{"formula": "Li2CdSnTe4", "sg": "Pmn21", "xc": "r²SCAN+rVV10", "ρ [g/cm^3]": 4.82, "E_compound − E_competing phases [meV/atom]": 4, "energy of cohesion [eV atom⁻¹]": 2.90}
{"formula": "SrCaMgGeSiO7", "sg": "P21", "xc": "r²SCAN+rVV10", "atomic volume [Å3/atom]": 14}
{"formula": "YPt4B", "sg": "P6/mmm", "case": "(10-12) slab", "xc": "r2SCAN meta-GGA", "specific surface energy [J/m²]": 1.6}
{"formula": "Ag3VTe4", "sg": "P-43m", "xc": "r²SCAN+rVV10", "ρ [g/cm^3]": 5.82, "E_compound − E_competing phases [meV/atom]": 102, "energy of cohesion [eV atom⁻¹]": 3.18}
{"formula": "PbHg2Sc3Hf3N5", "sg": "P3m1", "xc": "r2SCAN meta-GGA", "formation energy [eV atom⁻¹]": -1.5}
{"formula": "ordered Na0.75Li0.25F", "sg": "Pm-3m", "xc": "r2SCAN meta-GGA", "ρ [g/cm^3]": 2.79, "E_compound − E_competing phases [meV/atom]": 52, "energy of cohesion [eV atom⁻¹]": 3.99}
{"formula": "Mg2Hf5B8", "sg": "P-3m1", "case": "(0001) slab", "xc": "r2SCAN meta-GGA", "work function [eV]": 4.2}
{"formula": "CsTh3N4", "sg": "R-3m", "xc": "r²SCAN+rVV10", "atomic volume [Å3/atom]": 20}
{"formula": "TiPt5Ga", "sg": "P4/mmm", "xc": "r2SCAN meta-GGA", "formation energy [eV atom⁻¹]": -0.8}
{"formula": "MgV2O6", "sg": "C2/m", "xc": "r2SCAN meta-GGA", "separation between the self-trapped electron level and the bottom of the conduction band [eV]": 1.44, "electron self-trapping energy [eV]": 0.58}
{"formula": "Ag5CrF8", "sg": "Pnnm", "xc": "r2SCAN meta-GGA", "ρ [g/cm^3]": 6.10, "E_compound − E_competing phases [meV/atom]": 19, "energy of cohesion [eV atom⁻¹]": 3.50}
{"formula": "TaNb2CdP2S2", "sg": "P-6m2", "xc": "r2SCAN meta-GGA", "atomic volume [Å3/atom]": 18}
{"formula": "Cs11TlBi4O12", "sg": "R3", "case": "(01-12) slab", "xc": "r2SCAN meta-GGA", "specific surface energy [J/m²]": 0.2}
{"formula": "ordered Ge0.5Si0.5", "sg": "P21", "xc": "HSE06 hybrid DFT", "theoretical band gap E_g [eV]": 1.0, "expt.": "Ge0.5Si0.5 (alloy, amorphous): optical gap 1.43 eV (film, hydrogenated a-Si,Ge:H, about 50 at.% Ge, magnetron sputtered, Tauc plot)"}
{"formula": "Ag2ZnO2", "sg": "P41212", "xc": "HSE06 hybrid DFT", "net magnetization [μ_B/atom]": 0.0}
{"formula": "YBi11W4Te4O42", "sg": "P1", "case": "Va_O[0] center, O-rich", "xc": "r²SCAN+U", "energy of formation [eV]": 1.7}